Calculated properties

At the harmonic transition-state theory on rev-vdW-DF2 level, the reaction Ru(Me-amd)2(CO)2* + H* → Ru(Me-amd)(CO)2* + HMe-amd* on Ru(10-11) (HMe-amd: N,N'-dimethylacetamidine, Me-amd: N,N'-dimethylacetamidinate) (remark: this method missed its lab check on barriers; the saddle is only one stage's, and another may be higher; DFT didn't follow the whole path) shows a log10 of the forward rate constant in s⁻¹ (200 °C, per site at unit coverages) of -5.3, a log10 of the forward rate constant in s⁻¹ (300 °C, per site at unit coverages) of -1.9, a log10 of the forward rate constant in s⁻¹ (400 °C, per site at unit coverages) of 0.4 and a log10 of the backward rate constant in s⁻¹ (300 °C, per site at unit coverages) of -7.5.
At the harmonic transition-state theory on RPBE//rev-vdW-DF2 level, the Ti(NH$_3$)F$_2$*-to-Ti(NH$_2$)(HF)F* step over the N/Ti-terminated TiN(100) facet (remark: probably too high; only an estimate, as no saddle converged) shows a log10 of the forward rate constant in s⁻¹ (200 °C) of -10.3, a log10 of the forward rate constant in s⁻¹ (300 °C) of -6.1, a log10 of the forward rate constant in s⁻¹ (400 °C) of -3.1 and a log10 of the backward rate constant in s⁻¹ (300 °C) of 6.6.
According to harmonic transition-state theory on r2SCAN+rVV10//rev-vdW-DF2, CFCCHC(CF$_2$)O(a) → CF$_2$CCHCCF(a) + O(a) on the Al-terminated (001) face of θ-CuAl$_2$ (remark: the same calculation in rev-vdW-DF2 missed its lab check on barriers) has a log10 of the forward rate constant in s⁻¹ (200 °C) of 2.9, a log10 of the forward rate constant in s⁻¹ (300 °C) of 4.8, a log10 of the forward rate constant in s⁻¹ (400 °C) of 6.2 and a log10 of the backward rate constant in s⁻¹ (300 °C, per site at unit coverages) of -6.6.
At the harmonic transition-state theory on r2SCAN+rVV10//rev-vdW-DF2 level, the reaction cyclo[CH2CH2CH2CH2CH2]* → cyclo[CH2CH2CH2CH2CH]* + H* on Mo(110) (remark: the same calculation in rev-vdW-DF2 missed its lab check on barriers) shows a log10 of the forward rate constant in s⁻¹ (200 °C) of 7.5, a log10 of the forward rate constant in s⁻¹ (300 °C) of 8.3, a log10 of the forward rate constant in s⁻¹ (400 °C) of 8.8, a log10 of the backward rate constant in s⁻¹ (300 °C, per site at unit coverages) of 0.9 and a log10 of the reaction probability per collision from the gas (300 °C) of -1.9.
At the harmonic transition-state theory on optB88-vdW//rev-vdW-DF2 level, the reaction TiI4* + AlCl3* → AlCl3I* + TiI3* on the Al-terminated Al3Ti(110) surface (remark: the same calculation in rev-vdW-DF2 missed its lab check on barriers; the program warned about an electronic state; only an estimate, as no saddle converged) shows a log10 of the forward rate constant in s⁻¹ (200 °C, per site at unit coverages) of -1.4, a log10 of the forward rate constant in s⁻¹ (300 °C, per site at unit coverages) of 1.1, a log10 of the forward rate constant in s⁻¹ (400 °C, per site at unit coverages) of 2.9 and a log10 of the backward rate constant in s⁻¹ (300 °C, per site at unit coverages) of 6.1.
According to harmonic transition-state theory on r2SCAN+rVV10//rev-vdW-DF2, the surface reaction BN(ads) → B(ads) + N(ads) on Ir(111) (remark: the same calculation in rev-vdW-DF2 missed its lab check on barriers) has a log10 of the forward rate constant in s⁻¹ (200 °C) of 1.3, a log10 of the forward rate constant in s⁻¹ (300 °C) of 3.3, a log10 of the forward rate constant in s⁻¹ (400 °C) of 4.7 and a log10 of the backward rate constant in s⁻¹ (300 °C, per site at unit coverages) of -0.6.
According to harmonic transition-state theory on optB88-vdW//rev-vdW-DF2, the formation of Al(Me-amd)(C$_2$H$_5$)* and C$_2$H$_5$* from Al(Me-amd)(C$_2$H$_5$)$_2$* at the Al/Sc-terminated (111) surface of Al$_3$Sc (Me-amd: N,N'-dimethylacetamidinate) (remark: the same calculation in rev-vdW-DF2 missed its lab check on barriers) has a log10 of the forward rate constant in s⁻¹ (200 °C) of 6.5, a log10 of the forward rate constant in s⁻¹ (300 °C) of 7.6, a log10 of the forward rate constant in s⁻¹ (400 °C) of 8.3, a log10 of the backward rate constant in s⁻¹ (300 °C, per site at unit coverages) of 4.6 and a log10 of the reaction probability per collision from the gas (300 °C) of -0.7.
At the harmonic transition-state theory on r2SCAN+rVV10//rev-vdW-DF2 level, SiI$_2$OH* → SiI$_2$* + OH* on Ru/Si-terminated RuSi(110) with the CsCl structure (remark: the same calculation in rev-vdW-DF2 missed its lab check on barriers) shows a log10 of the forward rate constant in s⁻¹ (200 °C) of -2.6, a log10 of the forward rate constant in s⁻¹ (300 °C) of 0.0, a log10 of the forward rate constant in s⁻¹ (400 °C) of 1.9 and a log10 of the backward rate constant in s⁻¹ (300 °C, per site at unit coverages) of 12.0.
At the harmonic transition-state theory on rev-vdW-DF2 level, the surface reaction WCl$_5$(ad) → WCl$_4$(ad) + Cl(ad) on the Si termination of tetragonal WSi$_2$(112) in the presence of preadsorbed Si (14.5 atoms per nm²) (1.24 nm² cell) (remark: this method missed its lab check on clean surfaces' barriers; the search may have missed a lower arrangement of the layer) shows a log10 of the forward rate constant in s⁻¹ (200 °C) of 10.8, a log10 of the forward rate constant in s⁻¹ (300 °C) of 11.2, a log10 of the forward rate constant in s⁻¹ (400 °C) of 11.4 and a log10 of the reaction probability per collision from the gas (300 °C) of 0.0.
At the harmonic transition-state theory on rev-vdW-DF2 level, the reaction Rh(Me-amd)(CO)2* + H* → Rh(CO)2* + HMe-amd* on Rh(111) (HMe-amd: N,N'-dimethylacetamidine, Me-amd: N,N'-dimethylacetamidinate) (remark: this method missed its lab check on barriers; DFT didn't follow the whole path) shows a log10 of the forward rate constant in s⁻¹ (200 °C, per site at unit coverages) of 4.3, a log10 of the forward rate constant in s⁻¹ (300 °C, per site at unit coverages) of 5.9, a log10 of the forward rate constant in s⁻¹ (400 °C, per site at unit coverages) of 7.0 and a log10 of the backward rate constant in s⁻¹ (300 °C, per site at unit coverages) of 8.1.
According to harmonic transition-state theory on RPBE//rev-vdW-DF2, CH$_4$(a) → CH$_3$(a) + H(a) on CoAl(110)-Al/Co has a log10 of the forward rate constant in s⁻¹ (200 °C) of 2.0, a log10 of the forward rate constant in s⁻¹ (300 °C) of 3.5, a log10 of the forward rate constant in s⁻¹ (400 °C) of 4.6, a log10 of the backward rate constant in s⁻¹ (300 °C, per site at unit coverages) of 5.5 and a log10 of the reaction probability per collision from the gas (300 °C) of -9.6.
According to harmonic transition-state theory on RPBE//rev-vdW-DF2, the reaction SiH2Br* → SiH2* + Br* on Si-terminated C54-TiSi2(111) has a log10 of the forward rate constant in s⁻¹ (200 °C) of 11.8, a log10 of the forward rate constant in s⁻¹ (300 °C) of 11.9, a log10 of the forward rate constant in s⁻¹ (400 °C) of 12.0 and a log10 of the backward rate constant in s⁻¹ (300 °C, per site at unit coverages) of 11.4.
According to harmonic transition-state theory on optB88-vdW//rev-vdW-DF2, dissociation of adsorbed Co(NO) into Co* and NO* on Co/Si-terminated CoSi(100) (remark: the same calculation in rev-vdW-DF2 missed its lab check on barriers; an earlier saddle may be higher) has a log10 of the forward rate constant in s⁻¹ (200 °C) of 5.2, a log10 of the forward rate constant in s⁻¹ (300 °C) of 6.5, a log10 of the forward rate constant in s⁻¹ (400 °C) of 7.4 and a log10 of the backward rate constant in s⁻¹ (300 °C, per site at unit coverages) of 10.7.
At the harmonic transition-state theory on optB88-vdW//rev-vdW-DF2 level, Mo(NH)Cl$_4$* decomposition to MoNCl$_4$* + H* over Mo/N-terminated β-Mo$_2$N(001) (remark: the same calculation in rev-vdW-DF2 missed its lab check on barriers; only an estimate, as no saddle converged; further bonds break past the saddle) shows a log10 of the forward rate constant in s⁻¹ (200 °C) of -1.8, a log10 of the forward rate constant in s⁻¹ (300 °C) of 1.0, a log10 of the forward rate constant in s⁻¹ (400 °C) of 3.0 and a log10 of the backward rate constant in s⁻¹ (300 °C, per site at unit coverages) of 1.6.
At the harmonic transition-state theory on optB88-vdW//rev-vdW-DF2 level, the reaction Al(CH3CH(CH2)CH3)(dmap)* → Al(dmap)* + CH3CH(CH2)CH3* on Al/Ni-terminated NiAl(110) (dmap: 1-dimethylamino-2-propoxide) (remark: the same calculation in rev-vdW-DF2 missed its lab check on barriers) shows a log10 of the forward rate constant in s⁻¹ (200 °C) of 1.0, a log10 of the forward rate constant in s⁻¹ (300 °C) of 3.0, a log10 of the forward rate constant in s⁻¹ (400 °C) of 4.5 and a log10 of the backward rate constant in s⁻¹ (300 °C, per site at unit coverages) of 10.3.
According to harmonic transition-state theory on optB88-vdW//rev-vdW-DF2, I atom transfer from adsorbed SiCl$_2$I$_2$ to the Si-terminated (112) surface of tetragonal MoSi$_2$, leaving SiCl$_2$I* (remark: the same calculation in rev-vdW-DF2 missed its lab check on barriers; an adsorbate has partly split) has a log10 of the forward rate constant in s⁻¹ (200 °C) of 11.3, a log10 of the forward rate constant in s⁻¹ (300 °C) of 11.6 and a log10 of the forward rate constant in s⁻¹ (400 °C) of 11.7.
At the harmonic transition-state theory on r2SCAN+rVV10//rev-vdW-DF2 level, *SiF$_4$ → *SiF$_3$ + *F over W(110) (remark: the same calculation in rev-vdW-DF2 missed its lab check on barriers; DFT didn't follow the whole path) shows a log10 of the forward rate constant in s⁻¹ (200 °C) of 11.0, a log10 of the forward rate constant in s⁻¹ (300 °C) of 11.2, a log10 of the forward rate constant in s⁻¹ (400 °C) of 11.3, a log10 of the backward rate constant in s⁻¹ (300 °C, per site at unit coverages) of 3.1 and a log10 of the reaction probability per collision from the gas (300 °C) of -1.1.
At the harmonic transition-state theory on r2SCAN+rVV10//rev-vdW-DF2 level, CH$_3$CCH(a) → CH$_3$CC(a) + H(a) on RhAl(110)-Al/Rh (remark: the same calculation in rev-vdW-DF2 missed its lab check on barriers) shows a log10 of the forward rate constant in s⁻¹ (200 °C) of 0.3, a log10 of the forward rate constant in s⁻¹ (300 °C) of 2.8, a log10 of the forward rate constant in s⁻¹ (400 °C) of 4.5, a log10 of the backward rate constant in s⁻¹ (300 °C, per site at unit coverages) of 5.1 and a log10 of the reaction probability per collision from the gas (300 °C) of 0.0.
At the harmonic transition-state theory on RPBE//rev-vdW-DF2 level, the reaction Co(Me-amd)2* → Co(CH3NC(CH3)NCH2)(Me-amd)* + H* on Co(0001) (Me-amd: N,N'-dimethylacetamidinate) (remark: the reactant is unbound in this method, so this means little) shows a log10 of the forward rate constant in s⁻¹ (200 °C) of 3.8, a log10 of the forward rate constant in s⁻¹ (300 °C) of 5.4 and a log10 of the forward rate constant in s⁻¹ (400 °C) of 6.5.
At the harmonic transition-state theory on RPBE//rev-vdW-DF2 level, Al(N(CH$_3$)$_2$)Br$_2$(ad) dissociation to Al(N(CH$_3$)$_2$)Br(ad) + Br(ad) over Al$_3$Ta(110) (Al termination) shows a log10 of the forward rate constant in s⁻¹ (200 °C) of 8.0, a log10 of the forward rate constant in s⁻¹ (300 °C) of 8.8, a log10 of the forward rate constant in s⁻¹ (400 °C) of 9.4, a log10 of the backward rate constant in s⁻¹ (300 °C, per site at unit coverages) of 10.3 and a log10 of the reaction probability per collision from the gas (300 °C) of 0.0.
At the harmonic transition-state theory on optB88-vdW//rev-vdW-DF2 level, the reaction Ru(chd)* → Ru* + chd* on Al-terminated RuAl(100) (chd: 1,3-cyclohexadiene) (remark: the same calculation in rev-vdW-DF2 missed its lab check on barriers; only an estimate, as no saddle converged) shows a log10 of the forward rate constant in s⁻¹ (200 °C) of -3.4, a log10 of the forward rate constant in s⁻¹ (300 °C) of -0.7, a log10 of the forward rate constant in s⁻¹ (400 °C) of 1.3 and a log10 of the backward rate constant in s⁻¹ (300 °C, per site at unit coverages) of 6.3.
According to harmonic transition-state theory on optB88-vdW//rev-vdW-DF2, the reaction Ni(acac)* + H* → Ni* + Hacac* on Ni/Si-terminated NiSi(111) (Hacac: acetylacetone (enol), acac: acetylacetonate) (remark: the same calculation in rev-vdW-DF2 missed its lab check on barriers; the barrier may be far too high, as the path may not begin at the reactant's lowest pose) has a log10 of the forward rate constant in s⁻¹ (200 °C, per site at unit coverages) of -1.9, a log10 of the forward rate constant in s⁻¹ (300 °C, per site at unit coverages) of 1.0, a log10 of the forward rate constant in s⁻¹ (400 °C, per site at unit coverages) of 3.0 and a log10 of the backward rate constant in s⁻¹ (300 °C, per site at unit coverages) of 9.9.